Simulation summary

Hf₃Zn₃N (space group Fd3̄m), Pb_Hf, site fraction 1/12 / DFT-r2SCAN / density of states within about 0.4 eV of the Fermi level 0.527 states/eV per atom
Co₇Si (space group Fm3̄m), Sb_Si, site fraction 1/4 / optB88-vdW / density of states within about 0.4 eV of the Fermi level 1.401 states/eV per atom / spin polarisation near the Fermi level -37.64 % / largest spin moment on one atom 1.472 μB
(112̄0)-oriented La₂AuZnSi₂ surface (space group P6̄m2), 8.5 Å thin film / DFT-r2SCAN / density of states within about 0.2 eV of the Fermi level 0.663 states/eV per atom
(110)-oriented VRu₃Si₂ surface (space group P4/mmm), 4.1 Å thin film / DFT-PBEsol / mean distance to the nearest neighbour 2.471 Å / distance between the film's outermost nuclei 2.091 Å / shortest distance between two atoms 2.444 Å
Bi₂Sb₂S₃Te₃, 2D sheet / r2SCAN+rVV10 / ionization potential 5.27 eV
Sn₂Ge₅Si₉ (space group P1), neutral Va_Si (site 4 of 9), supercell of 32 atoms / DFT-r2SCAN / mean outward shift of the defect site's first shell of neighbours -0.496 Å / largest shift of a host atom 2.141 Å
CaInGe (space group P6₃/mmc), neutral Va_Ca (next to 6 Ge), supercell of 36 atoms / DFT (LDA) / density of states within about 0.4 eV of the Fermi level 0.196 states/eV per atom
LiSr₃IrO₆ (space group R3̄c), La_Sr, site fraction 1/12 / DFT-PBEsol / density of states within about 0.4 eV of the Fermi level 0.408 states/eV per atom / spin polarisation near the Fermi level -48.68 % / net spin moment of the cell 6.956 μB / largest spin moment on one atom 0.805 μB